{"formula": "first transition state in the aqueous cleavage of the Si-H bond of Si(OSiH3)3-H (a cluster model of silicon's native oxide) by water (helped by ethylenediamine)", "case": "3 further explicit waters, etchant at 1 mol/L, associative path; at this point: Si-O forms and H transfer", "xc": "ωB97M-V/SMD//B3LYP-D4", "leaving-hydrogen IAO charge [e]": -0.20, "bond order (Wiberg) of the nascent Si–O bond": 0.26}